DFT results

Nb(CH3)3Cl2* → Nb(CH2)(CH3)2Cl2* + H* on NbSi2(10-12), Si-terminated, 6.5 CH3 nm⁻² precoverage, surface cell area 1.53 nm² by harmonic transition-state theory on r²SCAN+rVV10//rev-vdW-DF2 (remark: the same calculation in rev-vdW-DF2 missed its lab check on clean surfaces' barriers; the barrier may be far too high, as the path may not begin at the reactant's lowest pose; the saddle has no imaginary mode on a rigid slab; the surface itself rearranges; the layer rearranges into a higher form than its reference, and a lower one may exist; may include a further rebuilding of the surface; may be too fast, as any rise to the separated fragments isn't counted) -> log10 of the reaction probability per collision from the gas (300 °C, if the layer doesn't block it) -14.7
the reaction CH3CH(CH3)OH* → CH3CH(CH2)OH* + H* on Ru(0001) precovered with 0.6 cymene per nm², 1.59 nm² cell, cymene: p-cymene by harmonic transition-state theory on optB88-vdW//rev-vdW-DF2 (remark: the same calculation in rev-vdW-DF2 missed its lab check on clean surfaces' barriers; any barrier to entering the layer is left out; may be too fast, as any rise to the separated fragments isn't counted) -> log10 of the reaction probability per collision from the gas (300 °C, if the layer doesn't block it) -2.5